Simulation summary

According to optB88-vdW//rev-vdW-DF2, the reaction H2* → 2 H* on Si/Ti-terminated C54-TiSi2(131) (axes a < b < c) (remark: not checked against measurements) has a ΔrE for separately adsorbed species of -0.07 eV.